Within PET-OMAD-S (machine-learned potential), a 2D sheet of Hf4STe7 (remark: doubtful: the cell and its end members may not have kept one structure) is found to have an energy of mixing from HfS2 and HfTe2 as such sheets of 0.372 meV/atom.